Calculated properties

YMgIn (P-62m), interstitial indium diffusion, path: the easiest that leads in all three directions by r2SCAN on a learned potential's paths => migration barrier in all three directions 1.12 eV
åkermanite-type Ba2CoGe2O7, V_{Ba} migration, ion charge: 2, path: the easiest that leads in all three directions by r2SCAN+U on a learned potential's paths => migration barrier in all three directions 4.21 eV